DFT results

We ran r2SCAN+rVV10 on Na (100) grown on CrB$_4$ (100), lattice match 4 and found that its interfacial work of separation is 1.88 J m-2, its smallest cross-interface atomic separation is 2.38 angstrom and its contact potential is -1.76 eV. When TlSbTe$_2$ (01$\bar{1}$2) grown on InP (110) is calculated with r2SCAN+rVV10, the interfacial work of separation is 0.492 J m-2, the smallest cross-interface atomic separation is 2.50 angstrom and the interface dipole (ID) is 0.0221 eV. We ran r2SCAN+rVV10 with HSE06 band edges on NaBr (100)/AlP (110) and found that its valence-band offset (NaBr minus AlP) is -2.27 eV and its conduction-band offset (NaBr minus AlP) is 0.807 eV. We ran r2SCAN+rVV10 on MgCO$_3$ (10$\bar{1}$4) grown on rhombohedral Ga$_2$O$_3$ (10$\bar{1}$1) and found that its interfacial work of separation is 0.898 J m-2, its smallest cross-interface atomic separation is 1.84 angstrom and its interface dipole (ID) is -0.932 eV. When PbWO$_4$ (001) (scheelite structure) covered by Ir (111) is calculated with r2SCAN+rVV10 (remark: this method failed a lab check: a work of adhesion's change between two substrates), the interfacial work of separation is 0.960 J m-2, the work of adhesion W$_{ad}$ (at most 2γ_metal) is 0.962 J m-2 and the contact angle is 132 degrees. We ran r2SCAN with HSE06 band edges on AgTi on top of SiO$_2$ (remark: a learned potential made the glass; doubtful) and found that its hole Schottky barrier is 5.38 eV. We ran r2SCAN+rVV10 on Ta$_3$AlC$_2$ (0001) grown on YMg (111) and found that its interfacial work of separation is 3.20 J m-2, its smallest cross-interface atomic separation is 2.92 angstrom and its contact potential is 1.43 eV. When BaAs$_2$P (space group C2/m) is calculated with r2SCAN meta-GGA, the elastic shear modulus is 23 GPa and the modulus of elasticity in tension is 58 GPa. We ran r2SCAN+rVV10 on Fm-3m NiSi2(111) on Fd-3m LiGa(111) and found that its interfacial work of separation is 1.44 J m-2, its smallest cross-interface atomic separation is 2.50 angstrom and its contact potential is 1.43 eV. We ran r2SCAN+rVV10 on Fddd BaAu2P4(111) on Cmcm Ta3N5(001) and found that its interfacial work of separation is 1.40 J m-2, its smallest cross-interface atomic separation is 2.06 angstrom and its interface dipole (ID) is 0.329 eV. When P63/mmc Be(0001) on R32 Ga7Te10(01-12) is calculated with r2SCAN+rVV10 (remark: this method failed a lab check: work of separation), the interfacial work of separation is 0.789 J m-2. We ran r2SCAN+rVV10 with HSE06 band edges on Mo(110) on ZrO2(001) (baddeleyite structure) and found that its electron Schottky barrier is 1.27 eV.